Calculated properties

| Formula | Space group | Theory | Result |
|---|---|---|---|
| Rb3ScSb2 | Ibam | r2SCAN+rVV10 | field gradient Vzz (Sc) -1.96 ×10²¹ V/m²; field gradient's asymmetry (Sc) 0.37; quadrupole coupling size (Sc) 10.4 MHz; highest NQR line (Sc) 2.20 MHz; field gradient Vzz (Sb) 5.85 ×10²¹ V/m²; field gradient's asymmetry (Sb) 0.30 |
| Na2Al2O(BO3)2 | P-31c | r2SCAN meta-GGA | gap slope with pressure 39.9 meV/GPa; computed gap slope with log volume -2.69 eV; computed least direct gap slope with log volume -3.06 eV; hydrostatic bulk modulus 67.3 GPa |